Calculated properties

When the reaction AlI$_{3}$* → AlI$_{2}$* + I* on Al/Ni-terminated NiAl(110) with 2.4 dmap (1-dimethylamino-2-propoxide) per nm² preadsorbed (1.64 nm² cell, dmap: 1-dimethylamino-2-propoxide) is calculated with harmonic transition-state theory on optB88-vdW//rev-vdW-DF2 (remark: the same calculation in rev-vdW-DF2 missed its lab check on clean surfaces' barriers; it may split as it lands; the layer has a lower arrangement that the search missed; the saddle has no imaginary mode on a rigid slab; may be too fast, as any rise to the separated fragments isn't counted), the log10(k$_{f}$/s⁻¹) at 200 °C is 8.2, the log10(k$_{f}$/s⁻¹) at 300 °C is 8.9 and the log10(k$_{f}$/s⁻¹) at 400 °C is 9.5.
When the reaction Rh(EtCp)(chd)* + H* → Rh(chd)* + EtCpH* on Rh(100) (EtCpH: 1-ethylcyclopentadiene, chd: 1,3-cyclohexadiene) is calculated with harmonic transition-state theory on optB88-vdW//rev-vdW-DF2 (remark: the same calculation in rev-vdW-DF2 missed its lab check on barriers; the path may rise further; only an estimate, as no saddle converged), the 200 °C forward rate constant per site at unit coverages, log10(k/s⁻¹) is 11.1, the 300 °C forward rate constant per site at unit coverages, log10(k/s⁻¹) is 11.5, the 400 °C forward rate constant per site at unit coverages, log10(k/s⁻¹) is 11.8 and the log10(k$_{rev}$/s⁻¹) at 300 °C, per site at unit coverages is -4.8.
When the elementary step AlH$_{2}$Br* + * → AlH$_{2}$* + Br* on W(110) is calculated with harmonic transition-state theory on optB88-vdW//rev-vdW-DF2 (remark: the same calculation in rev-vdW-DF2 missed its lab check on barriers), the log10(k$_{f}$/s⁻¹) at 200 °C is 8.1, the log10(k$_{f}$/s⁻¹) at 300 °C is 9.0, the log10(k$_{f}$/s⁻¹) at 400 °C is 9.5, the log10(k$_{rev}$/s⁻¹) at 300 °C, per site at unit coverages is 7.6 and the base-10 logarithm of the reactive sticking coefficient at 300 °C is 0.0.
We ran harmonic transition-state theory on RPBE//rev-vdW-DF2 on the reaction SiHCl3* → SiCl3* + H* on Si-terminated tetragonal WSi2(112) precovered with 8.0 Cl per nm² (1.24 nm² cell) (remark: the surface itself rearranges; the layer rearranges into a lower form than its reference; counts from the reactant's rearranged layer; the top may be too high, as its layer is in a higher form than the reactant's; may include a further rebuilding of the surface; may be too fast, as any rise to the separated fragments isn't counted; the reactant is unbound in this method, so this means little) and found that its log10(k$_{f}$/s⁻¹) at 200 °C is -31.6, its log10(k$_{f}$/s⁻¹) at 300 °C is -24.0 and its log10(k$_{f}$/s⁻¹) at 400 °C is -18.6.
We ran harmonic transition-state theory on RPBE//rev-vdW-DF2 on the reaction SiClN(CH3)2* → N(CH3)2* + SiCl* on Si/Ti-terminated Ti5Si3(0001) (remark: the program warned about an electronic state) and found that its log10(k$_{f}$/s⁻¹) at 200 °C is 1.3, its log10(k$_{f}$/s⁻¹) at 300 °C is 3.5, its log10(k$_{f}$/s⁻¹) at 400 °C is 5.1 and its log10(k$_{rev}$/s⁻¹) at 300 °C, per site at unit coverages is 6.9.
We ran harmonic transition-state theory on r²SCAN+rVV10//rev-vdW-DF2 on the reaction Al(CH2CHCH2)(N(CH3)2)* → Al(CH2CHCH2)* + N(CH3)2* on Al-terminated Ni2Al3(10-11) (remark: the same calculation in rev-vdW-DF2 missed its lab check on barriers) and found that its log10(k$_{f}$/s⁻¹) at 200 °C is 4.3, its log10(k$_{f}$/s⁻¹) at 300 °C is 5.8, its log10(k$_{f}$/s⁻¹) at 400 °C is 6.9 and its log10(k$_{rev}$/s⁻¹) at 300 °C, per site at unit coverages is 8.5.
When CH$_{3}$CH$_{2}$I* → CH$_{3}$CHI* + H* on Mo(110) already carrying 1.8 × 10¹⁴ CH$_{2}$CHCHCH$_{2}$/cm² (1.12 nm² cell) is calculated with harmonic transition-state theory on r²SCAN+rVV10//rev-vdW-DF2 (remark: the same calculation in rev-vdW-DF2 missed its lab check on clean surfaces' barriers; the layer has a lower arrangement that the search missed; only an estimate, as no saddle converged; may be too fast, as any rise to the separated fragments isn't counted; a reactant or product has no intact minimum; further bonds break past the saddle), the log10(k$_{f}$/s⁻¹) at 200 °C is 12.2, the log10(k$_{f}$/s⁻¹) at 300 °C is 12.3 and the log10(k$_{f}$/s⁻¹) at 400 °C is 12.4.
We ran harmonic transition-state theory on r²SCAN+rVV10//rev-vdW-DF2 on dissociation of adsorbed CH$_{3}$ into CH$_{2}$* and H* on Al-terminated ZrAl$_{3}$(110) (D0₂₃ structure) (remark: the same calculation in rev-vdW-DF2 missed its lab check on barriers) and found that its log10(k$_{f}$/s⁻¹) at 200 °C is -0.2, its log10(k$_{f}$/s⁻¹) at 300 °C is 1.9, its log10(k$_{f}$/s⁻¹) at 400 °C is 3.4 and its log10(k$_{rev}$/s⁻¹) at 300 °C, per site at unit coverages is 0.3.
When CH$_{3}$CH(CH$_{3}$)OH* → CH$_{3}$C(CH$_{3}$)OH* + H* on Ru(0001) already carrying 9.8 × 10¹⁴ CO/cm² (1.02 nm² cell) is calculated with harmonic transition-state theory on RPBE//rev-vdW-DF2 (remark: the barrier may be too high, as the path starts above the reactants' lowest state; the barrier may be too low, as DFT didn't follow the whole path; may be too fast, as any rise to the separated fragments isn't counted; the reactant is unbound in this method, so this means little), the log10(k$_{f}$/s⁻¹) at 200 °C is 0.1, the log10(k$_{f}$/s⁻¹) at 300 °C is 2.3 and the log10(k$_{f}$/s⁻¹) at 400 °C is 3.8.
When the reaction Al(N(CH3)2)2* → Al(N(CH3)2)* + N(CH3)2* on Al/Cu-terminated θ-CuAl2(101) is calculated with harmonic transition-state theory on RPBE//rev-vdW-DF2 (remark: the surface itself rearranges), the log10(k$_{f}$/s⁻¹) at 200 °C is 11.3, the log10(k$_{f}$/s⁻¹) at 300 °C is 11.6, the log10(k$_{f}$/s⁻¹) at 400 °C is 11.9 and the log10(k$_{rev}$/s⁻¹) at 300 °C, per site at unit coverages is 9.7.
When the reaction CNH* → NH* + C* on Al/Ru-terminated RuAl(110) is calculated with harmonic transition-state theory on optB88-vdW//rev-vdW-DF2 (remark: the same calculation in rev-vdW-DF2 missed its lab check on barriers), the log10(k$_{f}$/s⁻¹) at 200 °C is 1.6, the log10(k$_{f}$/s⁻¹) at 300 °C is 3.4, the log10(k$_{f}$/s⁻¹) at 400 °C is 4.6 and the log10(k$_{rev}$/s⁻¹) at 300 °C, per site at unit coverages is -1.1.
We ran harmonic transition-state theory on rev-vdW-DF2 on the surface step Ir(cyclo[CCH$_{2}$CH$_{2}$CHCHCH$_{2}$CH$_{2}$CH])(C5H4Me)* → Ir(C5H4Me)* + cyclo[CCH$_{2}$CH$_{2}$CHCHCH$_{2}$CH$_{2}$CH]* on Ir(211) (remark: this method missed its lab check on barriers; an adsorbate's ring lies on the surface, and has nearly left its metal) and found that its log10(k$_{f}$/s⁻¹) at 200 °C is 12.3, its log10(k$_{f}$/s⁻¹) at 300 °C is 12.4 and its log10(k$_{f}$/s⁻¹) at 400 °C is 12.4.
When the decomposition of CH$_{2}$CCHCCH$_{2}$* to CH$_{2}$CCCCH$_{2}$* and H* on the Sc/Si-terminated (010) surface of ScSi indexed with c < a < b is calculated with harmonic transition-state theory on r²SCAN+rVV10//rev-vdW-DF2 (remark: the same calculation in rev-vdW-DF2 missed its lab check on barriers), the log10(k$_{f}$/s⁻¹) at 200 °C is -0.9, the log10(k$_{f}$/s⁻¹) at 300 °C is 1.6, the log10(k$_{f}$/s⁻¹) at 400 °C is 3.4 and the log10(k$_{rev}$/s⁻¹) at 300 °C, per site at unit coverages is 1.5.
We ran harmonic transition-state theory on RPBE//rev-vdW-DF2 on the SiH$_{3}$Br* → SiH$_{3}$* + Br* elementary reaction on Si-terminated ZrSi$_{2}$ ((021) facet, axes c < a < b) and found that its log10(k$_{f}$/s⁻¹) at 200 °C is 9.7, its log10(k$_{f}$/s⁻¹) at 300 °C is 10.1, its log10(k$_{f}$/s⁻¹) at 400 °C is 10.4, its log10(k$_{rev}$/s⁻¹) at 300 °C, per site at unit coverages is -1.5 and its base-10 logarithm of the reactive sticking coefficient at 300 °C is -6.8.
We ran harmonic transition-state theory on r²SCAN+rVV10//rev-vdW-DF2 on the reaction TiI4* + H* → TiI3* + HI* on Al-terminated γ-TiAl(110) precovered with 8.8 H per nm² (1.37 nm² cell) (remark: the same calculation in rev-vdW-DF2 missed its lab check on clean surfaces' barriers; the energy of spin polarization is rev-vdW-DF2's; the barrier may be too high, as the path starts above the reactants' lowest state; the layer rearranges into a higher form than its reference, and a lower one may exist; the path's real top is probably higher; only an estimate, as no saddle converged; the slab's lower magnetic state isn't used; may be too fast, as any rise to the separated fragments isn't counted) and found that its 200 °C forward rate constant per site at unit coverages, log10(k/s⁻¹) is -16.9, its 300 °C forward rate constant per site at unit coverages, log10(k/s⁻¹) is -11.6 and its 400 °C forward rate constant per site at unit coverages, log10(k/s⁻¹) is -7.8.
We ran harmonic transition-state theory on rev-vdW-DF2 on the reaction H2* → 2 H* on Si-terminated NiSi2(111) precovered with 7.8 Cl per nm² (1.15 nm² cell) (remark: this method missed its lab check on clean surfaces' barriers; a stray imaginary mode, so a lower structure may lie near; DFT didn't follow the whole path) and found that its log10(k$_{f}$/s⁻¹) at 200 °C is -1.0, its log10(k$_{f}$/s⁻¹) at 300 °C is 1.1, its log10(k$_{f}$/s⁻¹) at 400 °C is 2.5, its log10(k$_{rev}$/s⁻¹) at 300 °C, per site at unit coverages is 7.6 and its log10 of the probability of reaction per impinging gas molecule at 300 °C, provided the layer does not block it is -10.4.
When the reaction CHCCHCHC* → CCHCHCC* + H* on Al/Cu-terminated η2-CuAl(001) (axes b < c < a) is calculated with harmonic transition-state theory on RPBE//rev-vdW-DF2, the log10(k$_{f}$/s⁻¹) at 200 °C is 1.6, the log10(k$_{f}$/s⁻¹) at 300 °C is 3.7, the log10(k$_{f}$/s⁻¹) at 400 °C is 5.2 and the log10(k$_{rev}$/s⁻¹) at 300 °C, per site at unit coverages is 5.3.
We ran harmonic transition-state theory on r²SCAN+rVV10//rev-vdW-DF2 on the reaction SiBr2Cl* → SiBr2* + Cl* on Si-terminated HfSi(210) (axes b < c < a) (remark: the same calculation in rev-vdW-DF2 missed its lab check on barriers) and found that its log10(k$_{f}$/s⁻¹) at 200 °C is 10.4, its log10(k$_{f}$/s⁻¹) at 300 °C is 10.8, its log10(k$_{f}$/s⁻¹) at 400 °C is 11.1 and its log10(k$_{rev}$/s⁻¹) at 300 °C, per site at unit coverages is 7.4.
We ran harmonic transition-state theory on optB88-vdW//rev-vdW-DF2 on the reaction Hf(N(CH3)2)3(NH2)* → Hf(N(CH3)2)3(NH)* + H* on Hf/N-terminated HfN(100) (remark: the same calculation in rev-vdW-DF2 missed its lab check on barriers) and found that its log10(k$_{f}$/s⁻¹) at 200 °C is 1.7, its log10(k$_{f}$/s⁻¹) at 300 °C is 3.7, its log10(k$_{f}$/s⁻¹) at 400 °C is 5.2 and its log10(k$_{rev}$/s⁻¹) at 300 °C, per site at unit coverages is -3.6.
We ran harmonic transition-state theory on RPBE//rev-vdW-DF2 on SiH$_{3}$CH$_{3}$* → SiH$_{2}$CH$_{3}$* + H* over Si-terminated NbSi$_{2}$(10$\bar{1}$2) in the presence of 7.8 CH$_{3}$O per nm² (1.53 nm² cell) (remark: the surface itself rearranges; an adsorbed state may be short-lived; the layer rearranges into a higher form than its reference, and a lower one may exist; the barrier may be far too high, as the top wasn't joined to the reactant; no saddle, as the path falls straight to the products; the reactant is unbound in this method, so this means little) and found that its log10(k$_{f}$/s⁻¹) at 200 °C is -11.9, its log10(k$_{f}$/s⁻¹) at 300 °C is -8.1 and its log10(k$_{f}$/s⁻¹) at 400 °C is -5.3.
We ran harmonic transition-state theory on rev-vdW-DF2 on the reaction Rh(CH2CHCH2)(CO)2* → Rh(CH2CHCH)(CO)2* + H* on Si-terminated MnP-type RhSi(011) (axes b < a < c) precovered with 7.6 Cl per nm² (1.58 nm² cell) (remark: this method missed its lab check on clean surfaces' barriers; the layer rearranges into a higher form than its reference, and a lower one may exist; the barrier may be too low, as DFT didn't follow the whole path; may be too fast, as any rise to the separated fragments isn't counted) and found that its log10(k$_{f}$/s⁻¹) at 200 °C is 4.4, its log10(k$_{f}$/s⁻¹) at 300 °C is 6.1, its log10(k$_{f}$/s⁻¹) at 400 °C is 7.3 and its log10 of the probability of reaction per impinging gas molecule at 300 °C, provided the layer does not block it is -4.5.
When SiH$_{2}$I$_{2}$* → SiH$_{2}$I* + I* on Si-terminated C54-TiSi$_{2}$(111) (8.8 preadsorbed Si/nm²) (1.36 nm² cell) is calculated with harmonic transition-state theory on optB88-vdW//rev-vdW-DF2 (remark: the same calculation in rev-vdW-DF2 missed its lab check on clean surfaces' barriers), the log10(k$_{f}$/s⁻¹) at 200 °C is 7.8, the log10(k$_{f}$/s⁻¹) at 300 °C is 8.6, the log10(k$_{f}$/s⁻¹) at 400 °C is 9.1, the log10(k$_{rev}$/s⁻¹) at 300 °C, per site at unit coverages is 3.3 and the base-10 logarithm of the reactive sticking coefficient at 300 °C is -2.9.
When the reaction Al(CH3CH(CH2)CH3)3Cl* → Al(CH3CH(CH2)CH3)3* + Cl* on Al/Ir-terminated IrAl(110) is calculated with harmonic transition-state theory on r²SCAN+rVV10//rev-vdW-DF2 (remark: the same calculation in rev-vdW-DF2 missed its lab check on barriers; a bond is so stretched that an adsorbate may be little more than its pieces; the saddle has no imaginary mode on a rigid slab; the barrier may be too low, as DFT didn't follow the whole path), the log10(k$_{f}$/s⁻¹) at 200 °C is 7.7, the log10(k$_{f}$/s⁻¹) at 300 °C is 8.7 and the log10(k$_{f}$/s⁻¹) at 400 °C is 9.4.
When the reaction SiCl3N(CH3)2* → N(CH3)2* + SiCl3* on Co/Si-terminated CoSi2(110) is calculated with harmonic transition-state theory on optB88-vdW//rev-vdW-DF2 (remark: the same calculation in rev-vdW-DF2 missed its lab check on barriers; DFT didn't follow the whole path), the log10(k$_{f}$/s⁻¹) at 200 °C is 5.3, the log10(k$_{f}$/s⁻¹) at 300 °C is 6.5, the log10(k$_{f}$/s⁻¹) at 400 °C is 7.3, the log10(k$_{rev}$/s⁻¹) at 300 °C, per site at unit coverages is -0.5 and the base-10 logarithm of the reactive sticking coefficient at 300 °C is -3.9.
We ran harmonic transition-state theory on RPBE//rev-vdW-DF2 on the reaction Ti(N(CH3)2)3(Cp)* → Ti(CH3NCH2)(N(CH3)2)2(Cp)* + H* on N/Ti-terminated TiN(100) (remark: the barrier may be too low, as DFT didn't follow the whole path; the reactant is unbound in this method, so this means little) and found that its log10(k$_{f}$/s⁻¹) at 200 °C is 2.7, its log10(k$_{f}$/s⁻¹) at 300 °C is 4.3 and its log10(k$_{f}$/s⁻¹) at 400 °C is 5.5.
We ran harmonic transition-state theory on optB88-vdW//rev-vdW-DF2 on the reaction SiH3CH3* → CH3* + SiH3* on Si-terminated PtSi(011) (axes b < a < c) precovered with 4.4 PF3 per nm² (1.58 nm² cell) (remark: the same calculation in rev-vdW-DF2 missed its lab check on clean surfaces' barriers; the layer rearranges into a lower form than its reference; counts from the reactant's rearranged layer; the search may have missed a lower arrangement of the layer) and found that its log10(k$_{f}$/s⁻¹) at 200 °C is -3.8, its log10(k$_{f}$/s⁻¹) at 300 °C is -1.3 and its log10(k$_{f}$/s⁻¹) at 400 °C is 0.4.
When Si$_{2}$H$_{6}$* + Cl* → SiH$_{3}$SiH$_{2}$* + HCl* on Si-terminated tetragonal MoSi$_{2}$(112) at a precoverage of 8.1 Cl/nm² (1.24 nm² cell) is calculated with harmonic transition-state theory on r²SCAN+rVV10//rev-vdW-DF2 (remark: the same calculation in rev-vdW-DF2 missed its lab check on clean surfaces' barriers; the surface itself rearranges; the layer has a lower arrangement that the search missed; the barrier may be too high, as the path starts above the reactants' lowest state; the layer rearranges into a higher form than its reference, and a lower one may exist; may include a further rebuilding of the surface), the 200 °C forward rate constant per site at unit coverages, log10(k/s⁻¹) is -9.3, the 300 °C forward rate constant per site at unit coverages, log10(k/s⁻¹) is -5.5 and the 400 °C forward rate constant per site at unit coverages, log10(k/s⁻¹) is -2.9.